Calculated properties

silver zinc tin sulfide Ag$_2$ZnSnS$_4$ (space group I$\bar{4}$2m, no. 121), shear strain of +1.8% between the [110] and [001] directions; PBEsol (remark: doubtful: the gap is so narrow that the bands may be crossed or inverted); computed E$_{gap}$ 0.09 eV
lithium manganese iron oxide LiMn$_3$Fe$_2$O$_8$ (space group R3m, no. 160), under 3 GPa pressure; PBEsol; unit cell dimension a 5.696 angstrom; cell length c 13.89 angstrom; mass density 5.251 g/cm^3; average distance from each atom to its closest neighbor 1.899 angstrom; min. O–1NN distance 1.886 angstrom; longest O bond length in the first coordination shell 1.945 angstrom
Sn3SeTe2 (space group P-3m1), +2.4% biaxial strain in the (0001) plane; PET-OMAD-S (machine-learned potential); lowest zone-centre optic mode frequency (negative when imaginary) -27.58 1/cm
Sr-Ca-Re-Bi compound SrCaRe$_2$Bi$_4$ (space group P4mm, no. 99); rSCAN; density of electronic states g(E) within roughly 0.2 eV on either side of the Fermi level 0.666 states/eV per atom